Calculated properties

B [Pnnm], (011) surface / r²SCAN / surface energy: 2.6 J/m2
orthorhombic gadolinium scandate, (021)-oriented surface / r²SCAN / surface energy: 1.6 J/m2
HgCdPCl [Pna2₁], (110)-oriented surface / r²SCAN+rVV10 / surface energy: 0.5 J/m2
In7Te [Fm-3m], (210) surface / r²SCAN+rVV10 / surface energy: 0.4 J/m2
A15 trivanadium silicide, (111)-oriented surface / GGA-PBEsol / surface energy: 2.9 J/m2
CaTa₄O₁₁ [P6₃22], (101̄0)-oriented surface / r²SCAN / surface energy: 1.3 J/m2
PtS-type platinum monoxide, (211)-oriented surface / r²SCAN / surface energy: 1.2 J/m2
La₂Al₇ [P3̄m1], (101̄0)-oriented surface / r²SCAN / surface energy: 1.0 J/m2
SiTe (silicon monotelluride) [Pnma], (011)-oriented surface / r²SCAN / surface energy: 0.0 J/m2
Bi₂AsSe [R3̄m], (0001)-oriented surface / r²SCAN+rVV10 / surface energy: 0.3 J/m2
NdCrB₄ [Pbam], (211)-oriented surface / r²SCAN / surface energy: 2.3 J/m2
ScNiIrSi₃ [I4/mmm], (001)-oriented surface, NSP calculation / r²SCAN / surface energy: 1.8 J/m2
YZnGe [P6₃/mmc], (112̄8)-oriented surface / r²SCAN+rVV10 / surface energy: 1.5 J/m2
SnGeSe₂ [Pm], (001)-oriented surface / r²SCAN+rVV10 / surface energy: 0.3 J/m2
La₄SiO₂ [R3̄m], (101̄1)-oriented surface / r²SCAN+rVV10 / surface energy: 0.8 J/m2
InSbTe₂ [R3m], (011̄5)-oriented surface / r²SCAN+rVV10 / surface energy: 0.3 J/m2